Q: What does HSE03 give for a (1 1 0) slab of Y3Cu2Zn4 (C2/m, monoclinic) (thickness t = 7.9 Å)?
A: The computed band gap is 0.00 eV.

Q: What does r2SCAN give for In4Ga2B2As7N (P1, triclinic) (dopants close together) (remark: doubtful: the reference from which the result counts may be unsound)?
A: The interaction energy of the pair (negative for attraction) is -0.080 eV.

Task: estimate the r2SCAN result for Ag at the Ni position (Ag_Ni) (next to 2 Mn, 8 Ni and 2 Pt) in MnFePt2Ni12 (P4/mmm, tetragonal) (1/24 substitution).
Answer: lattice constant a 5.121 Å, lattice constant c 7.144 Å, mean distance from the doped site to its 12 nearest neighbours 2.629 Å and change in volume per atom 1.936 %

Q: What does PBEsol give for a (1 0 0) slab of TaW4 (I4/m, tetragonal) (thickness t = 10.7 Å)?
A: The work function is 4.45 eV.

Task: estimate the r2SCAN+D3(BJ) result for Al2Te2S3 (C2/m, monoclinic).
Answer: computed band gap 1.00 eV

Task: estimate the optB88-vdW result for Nb4CoRu3Al2 (C2, monoclinic) (remark: doubtful: it includes the strain energy of another functional's geometry).
Answer: energy of mixing from Nb2Co2Al and Nb2Ru2Al in the Immm structure 4.577 meV/atom

Task: estimate the PBEsol+SOC result for a (001) film of HfAg (about 13 Å thick, with Zr for the outermost Hf).
Answer: work function 4.12 eV

Task: estimate the HSE06 result for Cd at the In position (Cd_In) in MgHf4InC2 (P-6m2, hexagonal) (1/4 substitution).
Answer: density of states within about 0.4 eV of the Fermi level 0.383 states/eV per atom